DFT results

1. Mn3SnH (Pm-3m, cubic), element: H: r2SCAN mean binding energy of the H 0.27 eV per atom, swelling with the H, against the emptied crystal -4.4 %, energy above rivals with all the H removed -18 meV per atom, size of the swelling with its H 4.4 %, mean binding energy of H 0.27 eV